Computed values

We ran B2GP-PLYP-D3(BJ)//ωB97X-D3(BJ) on the gas-phase dissociation MgCl(OEt) → Mg(OEt) + Cl (remark: not checked against measurements) and found that its bond dissociation energy at 0 K is 4.72 eV.
When the reaction BH3(g) → BH2* + H* (dissociative adsorption) at two neighbouring top atoms (bare Si and bare Si) on otherwise hydrogen-covered silicon (111) surface (1.15 nm² cell) is calculated with HSE06-D3(BJ)//r²SCAN+rVV10 (remark: not checked against measurements), the adsorption energy before reaction (negative if bound) is -1.29 eV and the reaction energy (from the separated reactants to the product) is -2.32 eV.
We ran GGA-PBEsol on Al-doped polar orthorhombic HfO<sub>2</sub> (Pca2₁) with Al on 12.5% of cation sites, compensating vacancies on 3.12% of O sites, and the dopants filling adjacent cation planes normal to b in turn (stress-free, Hf28Al4O62 cell, single domain, axis 1 the long one and 3 along the polarization as counted from fluorite) (remark: not checked against measurements) and found that its piezoelectric constant e33 is -1.43 C/m², its piezoelectric constant e31 is -1.33 C/m², its piezoelectric constant e32 is -1.24 C/m², its piezoelectric constant e15 is -0.33 C/m² and its piezoelectric constant e24 is 0.50 C/m².
When the reactant complex of the gas-phase oxidative addition IrCp + SiH2Cl2 → IrH(SiHCl2)Cp (triplet) is calculated with ωB97X-D3(BJ), the Si-H distance (bond that the reaction breaks) is 1.48 Å, the Si-H Mayer bond order (bond that the reaction breaks) is 0.91, the Ir-Si distance (bond that the reaction forms) is 2.55 Å, the Ir-Si Mayer bond order (bond that the reaction forms) is 0.56, the Ir-H distance (bond that the reaction forms) is 2.93 Å and the Ir-H Mayer bond order (bond that the reaction forms) is 0.03.
When Mg-doped polar orthorhombic Hf<sub>0.5</sub>Zr<sub>0.5</sub>O<sub>2</sub> (Pca2₁) with Mg on 6.25% of cation sites and charge-compensating vacancies on 3.12% of O sites ((001) film at 0% biaxial strain, one quasi-random Hf15Zr15Mg2O62 cell, single domain, axis 1 the long one and 3 along the polarization as counted from fluorite) is calculated with GGA-PBEsol (remark: not checked against measurements), the elastic constant C11 is 337 GPa, the elastic constant C22 is 368 GPa, the elastic constant C33 is 377 GPa, the elastic constant C23 is 128 GPa, the elastic constant C13 is 107 GPa and the elastic constant C12 is 137 GPa.
When a Zn atom (bonded to 4 O; 3.58 Å from the defect) at an O vacancy holding two H (charge +2; as one H on metal and a hydroxyl; the missing O was bonded to 2 In and 1 Ga; nearest metals Ga at 1.9 Å, In at 2.0 Å, In at 2.3 Å, Ga at 3.3 Å and Zn at 3.6 Å) in amorphous InGaZnO<sub>4</sub> quenched at 3 K/ps is calculated with HSE06 on r²SCAN geometries (remark: such values missed their lab check; a learned potential made the glass), the quadrupole coupling C_Q of ⁶⁷Zn is 31.3 MHz.
When the point defect Ru<sub>Ga</sub> in cubic GaAs (with the pure elements as reservoirs) is calculated with HSE06 hybrid DFT (remark: a hybrid suits this metal reservoir poorly; not checked against measurements), the formation energy with Fermi level in mid gap is 2.09 eV, the most stable charge with Fermi level in mid gap is 0.00 e, the formation energy with Fermi level at valence band top (charge +1) is 1.50 eV and the formation energy with Fermi level at valence band top (charge 0) is 2.09 eV.
We ran rev-vdW-DF2 on the reaction BBB* → B2* + B* on Si-terminated NbSi2(10-12) (remark: the saddle has no imaginary mode on a rigid slab; the surface itself rearranges) and found that its B-B distance in the transition state (breaking bond) is 2.65 Å, its net Bader charge on the adsorbate in the transition state is -3.13 e and its zero-point correction to the forward barrier is -0.01 eV.
We ran r2SCAN meta-GGA on a freestanding 1.17-nm-thick (010)-oriented thin film of NiSi [Pnma, #62] (7 atomic layers, with 3.5 N atoms/nm² adsorbed in an ordered layer on the top face, 300 K, current along [100], by projection on atomic spheres) and found that its share of the ballistic conductance (on the adsorbed N) is 1.1 %, its share of the ballistic conductance (layer 1 from the top, Ni/Si) is 11.8 %, its share of the ballistic conductance (layer 2 from the top, Ni/Si) is 12.4 %, its share of the ballistic conductance (layer 3 from the top, Ni/Si) is 13.4 %, its share of the ballistic conductance (layer 4 from the top, Ni/Si) is 12.7 % and its share of the ballistic conductance (layer 5 from the top, Ni/Si) is 13.6 %.
When a vacuum-separated Hf<sub>0.5</sub>Zr<sub>0.5</sub>O<sub>2</sub> (010) slab containing 6 cation layers and constructed from the monoclinic structure (space group P21/c) (Hf and Zr in alternate planes, with 3 H2O taken up on each face per 27 Å² cell) is calculated with HSE06 on r²SCAN+rVV10 geometries (remark: this method missed its lab check; some molecules are loosely bound and turn easily; sensitive to the arrangement of H; the k-mesh can miss a band edge), the ionisation energy (from the bulk band edge, face with the higher vacuum level) is 6.54 eV and the ionisation energy (from the bulk band edge, face with the lower vacuum level) is 6.46 eV.
We ran ωB97M-V//ωB97X-D3(BJ) on the gas-phase ion-pair formation e⁻ + Ga(OiPr)2 → Ga(OiPr)⁺ + OiPr⁻ + e⁻ (remark: not checked against measurements) and found that its thermochemical threshold energy at 0 K is 8.63 eV.
When a surface Mo atom (bonded to 10 Mo, and to Cl and Mo of the adsorbate; 0.1 Å above the adsorbate-free surface's top heavy atom; one of 2 alike) beside the adsorbed product of the step MoCl3* → MoCl2* + Cl* (earlier: MoCl5 dissociates at its bond to Cl, then the fragment gives Cl to the face) on adsorbate-free Mo(110) (coverage 0.89 per nm²) is calculated with r²SCAN on r²SCAN+rVV10 geometries (remark: the product may have lower forms), the Bader charge of Mo (ground state) is 0.18 e and the Bader charge of Mo (with the core hole, counting its charge) is -0.26 e.
We ran r²SCAN on r²SCAN+rVV10 geometries on a surface Zr atom (bonded to 6 O; 1.7 Å below the surface's top heavy atom; one of 3 alike) of hydroxylated monoclinic ZrO2(-111), with 4.5 bridging OH per nm² and found that its Bader charge of Zr (ground state) is 2.62 e and its Bader charge of Zr (with the core hole, counting its charge) is 2.67 e.
When a suspended 5-cation-layer-thick membrane cut parallel to the (011) plane of polar orthorhombic HfO<sub>2</sub> (Pmn2_1) (indexed on a 3.4 × 5.1 × 3.8 Å cell, in-plane lattice relaxed, with areas as cut, bare, faces named by its polarization as cut) is calculated with r²SCAN+rVV10 (remark: not checked against measurements; the film left that phase as it relaxed, and what it became depends on the search), the mean bond length of O bound to 2 cations (at the polarization's positive face) is 1.97 Å, the mean Bader charge of O bound to 2 cations (at the polarization's positive face) is -1.21 e, the mean bond length of O bound to 3 cations (at the polarization's positive face) is 2.12 Å, the mean Bader charge of O bound to 3 cations (at the polarization's positive face) is -1.32 e, the mean bond length of O bound to 4 cations (at the polarization's positive face) is 2.17 Å and the mean Bader charge of O bound to 4 cations (at the polarization's positive face) is -1.35 e.
When Ag [Fm-3m, #225] (r2SCAN structure) is calculated with HSE06 hybrid DFT, the mean Fermi velocity is 16.8 ×10⁵ m/s.
When an In atom (bonded to 5 O; 3.65 Å from the defect) at interstitial H (charge -1; as H on metal; nearest metals Zn at 1.6 Å, Ga at 1.9 Å, Zn at 2.3 Å, Ga at 2.8 Å and Ga at 3.0 Å) in amorphous phase of In-Ga-Zn-O with 2:3:1 cation stoichiometry is calculated with LAK on r²SCAN geometries (remark: such values missed their lab check, which had only other elements; a learned potential made the glass; usually not the lowest form at this charge), the quadrupole coupling C_Q of ¹¹⁵In is 178 MHz.
When Hf<sub>0.5</sub>Zr<sub>0.5</sub>O<sub>2</sub>:Sr (6.25 cat%) in the monoclinic P21/c phase with compensating V_O on 3.12% of sites (clamped to the polar phase's (111) plane at 0% biaxial strain, in its own lowest orientation, one quasi-random Hf15Zr15Sr2O62 cell) is calculated with GGA-PBEsol (remark: not checked against measurements; the monoclinic phase is strongly distorted), the shortest edge of the pseudocubic cell is 5.107 Å, the middle edge of the pseudocubic cell is 5.176 Å and the longest edge of the pseudocubic cell is 5.414 Å.
When dissociative electron ionisation of an isolated TiClBr<sub>3</sub> molecule into TiClBr<sub>2</sub>⁺, atomic bromine and 2 outgoing electrons is calculated with PBE0-D3(BJ)//ωB97X-D3(BJ) (remark: not checked against measurements), the thermochemical threshold energy at 0 K is 11.93 eV.
We ran r²SCAN+rVV10 on SnCl<sub>4</sub>/(2×2)-O/Ir(111) with a quarter monolayer of fcc-site O (coverage 0.98 per nm², intact) (remark: at best metastable, as a reacted form is lower in r2SCAN+rVV10) and found that its deformation energy of the surface is 0.22 eV, its deformation energy of the adsorbate is 2.48 eV, its interaction energy of the deformed adsorbate and surface is -5.28 eV, its nonlocal dispersion term of the adsorption energy is -0.81 eV, its zero-point energy change on adsorption is 0.02 eV and its highest harmonic wavenumber of the adsorbate is 371 cm-1.
We ran PBEsol + Landauer transport on the L12 Al3Sc(111) / about 10 Å of melt-quenched TiN / L12 Al3Sc(111) junction (the lowest in energy of 3 small samples, listed from the bottom up, close-packed rows parallel, the two leads twinned) (remark: the same calculation in r2SCAN missed its lab check on sharp joins of pure metals; a learned potential made the glass; the film has reacted with the leads; its magnetic state is unsure) and found that its specific resistance of one spin channel alone (spin up) is 10.3 fΩ m² and its specific resistance of one spin channel alone (spin down) is 10.3 fΩ m².
We ran PBE0-D3(BJ)//ωB97X-D3(BJ) on the gas-phase dissociative ionization e⁻ + ZrCl3(OEt) → ZrCl3⁺ + OEt + 2 e⁻ (remark: not checked against measurements; a structure keeps a stray imaginary mode) and found that its thermochemical threshold energy at 0 K is 12.64 eV.
We ran r²SCAN with HSE06 band edges on the point defect Ta<sub>Al</sub> in zinc-blende AlAs [F-43m, #216] and found that its zero phonon line (hole capture at charge 0) is 1.07 eV, its relaxation energy (hole capture at charge 0) is 0.16 eV, its mean phonon energy (hole capture at charge 0) is 37 meV, its lower bound on the Huang Rhys factor (hole capture at charge 0) is 4.2, its classical barrier to nonradiative capture (hole capture at charge 0) is 1.31 eV and its emission width at 300 K (hole capture at charge 0) is 0.23 eV.
We ran a collision-limit estimate on PBE0-D3(BJ) on the gas-phase reaction Hf(NMe2)3(OtBu) → Hf(NMe2)2(OtBu) + NMe2 (remark: not checked against measurements) and found that its log10 of an upper bound on the high-pressure rate constant in s⁻¹ (200 °C) is -21.1, its log10 of an upper bound on the high-pressure rate constant in s⁻¹ (300 °C) is -14.0 and its log10 of an upper bound on the high-pressure rate constant in s⁻¹ (400 °C) is -9.0.
We ran transition-state theory on ωB97M-V//r²SCAN+rVV10 on the reaction [C11H19O2]* + Ru(EtCp)2 → EtCp* + [C11H19O2]Ru(EtCp) (Ru(EtCp)2 = bis(ethylcyclopentadienyl)ruthenium) at a full inhibitor layer of 2,2,6,6-tetramethyl-3,5-heptanedione (enol) (bound by Hthd + NH2* → C11H19O2* + NH3; 1.7 per nm²), less one molecule per cell, on amorphous Si<sub>3</sub>N<sub>4</sub> surface with 4.3 NH<sub>2</sub> nm⁻² and 4.3 NH nm⁻² (1.16 nm² cell, gas at 10 Pa) (remark: not checked against measurements; crowded by its periodic images; from a constrained structure, not a true saddle; its edge-sharing tetrahedra may be unusually reactive; one patch of a glass that a learned potential made; the final products' energy is unknown; the reference layer relaxed to a lower form; the slab has a lower form; with estimated vibrations) and found that its log10 of the net rate per site in s⁻¹, ignoring competing reactions (150 °C) is -79.6, its log10 of the net rate per site in s⁻¹, ignoring competing reactions (250 °C) is -64.6 and its log10 of the net rate per site in s⁻¹, ignoring competing reactions (350 °C) is -54.5.